Simulation summary

- MgFe2TeCl4 (C2, #5): r²SCAN+U magnetic moment 0.00 μB per atom
- YMgAsSe (R3m, #160): HSE06 magnetic moment 0.00 μB per atom